r2SCAN on r2SCAN+rVV10 geometries gives a surface Rh atom (bonded to 9 Rh, and to Al of the adsorbate; level with the adsorbate-free surface's top heavy atom) beside intact adsorbed AlMeCl2 on bare Rh(111) surface (1.01 nm⁻² coverage) a Q_Bader of Rh (ground state) of -0.46 e and a Bader charge of Rh with the core hole (hole charge included) of -0.49 e.